Simulation summary

## Li₈Pb₃ (R-3m)
r2SCAN, from the Fermi surface results
mean free-carrier plasma frequency ω_pl: 3.97 eV